Simulation summary

MnN (space group P-1, #2) by r²SCAN => elastic constant C$_{45}$ -2.6 GPa, elastic constant C$_{46}$ -1.5 GPa, elastic constant C$_{56}$ -9.5 GPa
Mg2Zn3Ge (space group R-3m) by r²SCAN => interband imaginary permittivity ε″ at 3 eV 15, interband imaginary permittivity ε″ at 5 eV 2.8
Ag8Se6S (space group Pm-3) by r²SCAN+rVV10 => energy above the convex hull 92 meV per atom, crystal binding energy relative to isolated atoms 2.99 eV per atom, theoretical density 6.31 g/cc
Pd4Pt4In (space group I4/mmm) by r²SCAN => palladium 4d density of states at the Fermi energy per eV per palladium atom 0.88, platinum 5d density of states at the Fermi energy per eV per platinum atom 1.18, indium 5s density of states at the Fermi energy per eV per indium atom 0.078, indium 5p density of states at the Fermi energy per eV per indium atom 0.15